Si(100)-(2×1):H,NH2 (one of each per dimer, NH2 at the same end of every dimer in a row), band of the Si-N stretch of NH2 bonded to Si (mixed with the motion of the slab's own bonds; one mode per cell) at the reacting site after the step N-H* + MoO2Cl2 → N-MoO2Cl* + HCl, lateral cell size 1.2 nm² | r2SCAN+rVV10 (remark: not checked against measurements; this method's intensities are noisy on Si and Ge, and weak ones by twofold or more; the product may have lower forms) | infrared intensity (per cell, field normal to the surface) 3.6 km/mol
β-Si3N4(0001) (NH2: 6.0 nm⁻², NH: 6.0 nm⁻²), band of the antisymmetric N-H stretch of weakly hydrogen-bonded NH2 bonded to Si (one mode per cell) at the reacting site after the step N-MoCl4* + NH3 → N-MoCl3(NH2)* + HCl (earlier: MoCl5 binds at N-H and loses Cl as HCl; one surface proton had also moved), lateral cell size 1.5 nm² | DFT-PBEsol (remark: not checked against measurements; the product may have lower forms) | infrared intensity (per cell, field normal to the surface) 18 km/mol
Q³ α-cristobalite SiO2(101) surface (4.9 SiOH nm⁻²), band of the bend of NH bonded to Hf and N (mixed with the Hf-N stretch of NH bonded to Hf and N; the lower in wavenumber of 2 such; one mode per cell) at the reacting site after the step O-HfCl3* + N2H4 → O-HfCl2(NHNH2)* + HCl (earlier: HfCl4 binds at O-H and loses Cl as HCl), lateral cell size 1.6 nm² | DFT-PBEsol (remark: not checked against measurements; the product may have lower forms; less sure, as it couples to atoms that were held; rough, from few k-points) | infrared intensity (per cell, summed over both in-plane directions) 160 km/mol
Ge(100)-(2×1):H,OH (one of each per dimer, OH at the same end of every dimer in a row), band of the rock of CH3 bonded to N (the 3rd highest in wavenumber of 3 such; 6 modes per cell) at the reacting site after the step O-H* + Hf(NMe2)4 → O-Hf(NMe2)3* + HNMe2, lateral cell size 1.3 nm² | r2SCAN+rVV10 (remark: not checked against measurements; this method's intensities are noisy on Si and Ge, and weak ones by twofold or more; the product may have lower forms) | infrared intensity (per cell, field normal to the surface) 7.4 km/mol